Simulation summary

(1 0 1)-oriented D1a WNi4 surface, film thickness 11.9 Å | r2SCAN+rVV10 | density of states N(E) averaged over approximately E_F ± 0.2 eV: 0.838 states/eV per atom
Fe2Al, (0001) thin film, t_film ≈ 10 Å, surface ∥ parent {111}_cubic, outermost Fe → Co | optB86b-vdW | density of states N(E) averaged over approximately E_F ± 0.2 eV: 0.911 states/eV per atom | spin polarization around the Fermi energy: -49.91 % | maximum local spin moment: 2.100 μ_B
(1 1 0)-oriented Rh3Cu7 surface (C2/m), film thickness 7.0 Å | DFT-HSE06 | density of states N(E) averaged over approximately E_F ± 0.2 eV: 0.480 states/eV per atom
CaScTaIr2 (I-4m2), (100) surface, 8.7 Å film | r2SCAN+rVV10 | density of states N(E) averaged over approximately E_F ± 0.2 eV: 0.824 states/eV per atom
CrRh2Te4 (C2/m) | DFT-r2SCAN | density of states N(E) averaged over approximately E_F ± 0.2 eV: 0.336 states/eV per atom | spin polarization around the Fermi energy: 62.22 % | maximum local spin moment: 3.702 μ_B
BaPdSbO6 (P312), (11-20) surface, 5.3 Å film | DFT-HSE06 | density of states N(E) averaged over approximately E_F ± 0.2 eV: 0.236 states/eV per atom
(1 1 0)-oriented MoPt2 surface (Immm), film thickness 13.5 Å | DFT (LDA) | density of states N(E) averaged over approximately E_F ± 0.2 eV: 0.732 states/eV per atom
(0 1 0)-oriented Cu6Zn5Al surface (Cmmm), film thickness 6.3 Å | DFT-HSE06 (remark: doubtful) | density of states N(E) averaged over approximately E_F ± 0.2 eV: 0.435 states/eV per atom
Hf2AsP (R3m) | r2SCAN+SOC | density of states N(E) averaged over approximately E_F ± 0.2 eV: 0.124 states/eV per atom
(0 1 0)-oriented NbPd2 surface (Immm), film thickness 7.8 Å | TASK | density of states N(E) averaged over approximately E_F ± 0.2 eV: 0.714 states/eV per atom
(1 0 0)-oriented CaCuBi surface (P4/nmm), film thickness 11.3 Å | vdW-DF-cx | density of states N(E) averaged over approximately E_F ± 0.2 eV: 0.184 states/eV per atom
MgYPt2 (P4/mmm), (110) surface, 7.3 Å film | HSE12+SOC (remark: doubtful) | density of states N(E) averaged over approximately E_F ± 0.2 eV: 0.246 states/eV per atom